At the r2SCAN+SOC level, a mercury substitutional on gallium (Hg_Ga) (4-fold site) in ScIr₂Ga₇ (No. 69) (1 in 21) (remark: doubtful: it includes the strain energy of another functional's geometry) shows an energy of substitution of 1.0 eV. According to GGA-PBEsol, a phosphorus substitutional on tellurium (P_Te) in ordered Mg₀.₇₅Hg₀.₂₅Te (No. 215) (1 in 16) has an energy of substitution of 1.7 eV. According to r2SCAN+rVV10, an antimony substitutional on arsenic (Sb_As) in CuCo₂As₂O₈ (No. 2) (1 in 8) (remark: doubtful: it includes the strain energy of another functional's geometry) has an energy of substitution of 0.8 eV. At the HSE level, a germanium substitutional on silicon (Ge_Si) in Fe₂Al₃Si (No. 227) (1 in 4) shows an energy of substitution of 1.0 eV.